the reactant complex of the gas-phase ligand exchange Mo((CH3)3CN)2(N(CH3)2)2 + SiH2Cl2 → Mo((CH3)3CN)2(N(CH3)2)Cl + SiH2ClN(CH3)2, singlet by r²SCAN-D4//ωB97X-D3(BJ) (remark: not checked against measurements) → H − H(separated reactants) at 298 K -26.5 kJ mol⁻¹
reaction Ir(EtCp)(cod)* → Ir(EtCp)* + cod* on Ir(111) precovered with 3.7 CO per nm², 1.61 nm² cell, cod: 1,5-cyclooctadiene by RPBE//rev-vdW-DF2 (remark: the barrier may be too high, as the path starts above the reactants' lowest state; a lower path, on which other bonds change too, may exist; DFT didn't follow the whole path) → transition-state level on the energy profile, with the gas-phase reactant as zero 3.38 eV
m-hafnium oxide, (Ca_Hf + Ti_Hf) complex, in its lowest form at each charge by r²SCAN (remark: the pair may not be bound; its two charges lie on unlike sites or axes; not checked against measurements) → E(-2/-3) - E_VBM 3.91 eV, pressure coefficient of ε(-2/-3) − EV 27 meV/GPa, ∂(E_CBM − ε(-2/-3))/∂P -22 meV/GPa
OH-terminated amorphous SiO2 (4.1 OH/nm²), reaction O-H* + BCl3 → O-BCl2* + HCl (first ligand exchange), 1.45 nm² cell by RPBE//r²SCAN+rVV10 (remark: r2SCAN+rVV10 missed its lab check on barriers; one patch of a glass that a learned potential made) → Ea,rev (largest minimum-to-saddle rise) 0.58 eV
alpha-Al2O3 in R-3c, Si on Al's site next to Si on Al's site, charge +1, spin 1/2, about C1 symmetry, nucleus: O with 1 Si at 1.73 Å and 3 Al at 1.89 to 2.10 Å, 1.73 Å from the atom with the most spin by r²SCAN on HSE06 geometries (remark: this charge is never the stable one; the sign means little, as η is near 1) → CQ(¹⁷O) 2.87 MHz
reaction RuF5* + H* → RuF4* + HF* on Ru/Si-terminated CsCl-type RuSi(110) precovered with 10.3 H per nm², 0.97 nm² cell by rev-vdW-DF2 (remark: the barrier may be far too high, as the path may not begin at the reactant's lowest pose; the surface itself rearranges; the layer rearranges into a higher form than its reference, and a lower one may exist; a lower path, on which other bonds change too, may exist) → r(Ru···F) of the scissile bond in the transition structure 2.29 Å, transition-state F–H distance for the bond being formed 1.27 Å, abs(ν_imag) at the TS, rigid slab 991 cm⁻¹, net Bader charge on the adsorbate in the activated complex -1.82 e, ZPE difference between transition state and initial state -0.05 eV
H loss from Ta(NH2)I5* to give Ta(NH)I5* and H* on the N-terminated (10-11) facet of epsilon-TaN by harmonic transition-state theory on rev-vdW-DF2 (remark: this method missed its lab check on barriers; a pose with a barely broken bond is lower; only an estimate, as no saddle converged) → common logarithm of the rate constant of the back reaction in s⁻¹ per site, at 300 °C and unit coverages 4.3
a-GaZnO (Ga:Zn = 1:5), H atom (neighbours Zn at 1.78 Å (which has 3 O), Zn at 1.78 Å (3 O), Zn at 1.85 Å (3 O); nearest O at 2.89 and 2.92 Å) at an O vacancy holding one H (charge +1; as H on metal; the missing O was bonded to 4 Zn; nearest metals Zn at 1.6 Å, Zn at 2.0 Å, Zn at 2.1 Å, Zn at 2.9 Å and Zn at 3.5 Å) by LAK on r²SCAN geometries (remark: such values missed their lab check, which had only other elements; a learned potential made the glass) → C_Q(²H) -0.041 MHz, EFG asymmetry parameter η 0.46
luzonite Ga0.75Al0.25As, Zn_i defect, an ordered alloy by HSE → shortest Zn–As separation, defect charge +2 2.49 Å
monoclinic zirconia in P2_1/c, (Hf_Zr + La_Zr) complex, charge 0, spin 1/2, about C1 symmetry, nucleus: Zr with 7 O at 2.01 to 2.35 Å, 2.12 Å from the atom with the most spin by PBEsol on HSE06 geometries (remark: a lower, rearranged state exists; the isotropic part is numerically unsure by about 3 MHz; the isotropic part lacks core polarization) → a_iso(⁹¹Zr) 11.5 MHz
ZrO2 (polar orthorhombic, No. 29) doped with Si and Ti on 3.12% and 3.12% of the cation sites respectively, stress-free, one quasi-random Zr30SiTiO64 cell, single domain, axis 1 the long one and 3 along the polarization as counted from fluorite by r²SCAN (remark: not checked against measurements; the polar phase is strongly distorted; functionals disagree widely) → d33 -2.9 pm/V, effective d33,f of a film clamped by its substrate, along c -4.59 pm/V
Mg_Ni in FM Ni(100) (site depth 3.4 Å) by BEEF-vdW on rescaled rev-vdW-DF2 geometries (remark: the same calculation in rev-vdW-DF2 missed its lab check on pure metals) → ΔE for host + Mg(s) → host with Mg replacing one Ni + Ni(s, ferromagnetic) -0.19 eV, energy of the impurity at this site relative to the same kind of site 5.2 Å deep (negative means more stable here) 0.02 eV
Hf impurity in the Σ5 (001) twist GB of bcc Mo, one solute atom per 0.99 nm² by GGA-PBEsol (remark: only its sign in r2SCAN was checked against measurements) → Rice-Wang change in work of separation per solute atom, solute at its most stable site on either fracture surface (negative if embrittling) -0.40 eV
gas-phase dissociative ionization e⁻ + Zr(NMe2)(OH)3 → Zr(OH)3 + NMe2⁺ (rearranged) + 2 e⁻ by CCSD(T)//ωB97X-D3(BJ) (remark: not checked against measurements) → 0 K thermochemical threshold energy 9.48 eV
amorphous In-Ga-Zn oxide (In:Ga:Zn = 1:3:6), In atom (with a share of the trapped electrons; neighbours O at 2.12, 2.42 and 2.55 Å; H at 1.90 Å; nearest metal Ga at 2.74 Å; 1.69 Å from the defect) at an O vacancy with one H 2.4 Å away (charge -1; as H on metal; the missing O was bonded to 2 In, 1 Ga and 1 Zn; the metals nearest to the vacant site are In at 1.7 Å, Ga at 1.9 Å, Zn at 2.3 Å, In at 2.6 Å and Zn at 3.4 Å) by HSE06 ΔSCF on r²SCAN geometries (remark: not checked against measurements; a learned potential made the glass; it may ionize in a larger cell; metals trap two of the electrons, and in HSE06 such forms are almost never as stable as charge +1; without the cell's charged background, about 0.2 eV higher per unit of positive charge) → ΔBE(In 3d) relative to the In mean in the defect-free film -0.47 eV
the reaction Sc(acac)3(g) + SiHCl3(g) → ScSi(s) + 9/2 C2H2(g) + 6 CO(g) + 5 H2(g) + 3 HCl(g), acac: acetylacetonate by RPBE//rev-vdW-DF2 (remark: this method missed its lab check, putting depositions too far uphill) → ZPE-uncorrected reaction energy (electronic energies only) 24.21 eV, thermodynamic driving force as ΔG of reaction at 200 °C, each gas at 1 bar 10.54 eV, thermodynamic driving force as ΔG of reaction at 300 °C, each gas at 1 bar 8.13 eV, thermodynamic driving force as ΔG of reaction at 400 °C, each gas at 1 bar 5.72 eV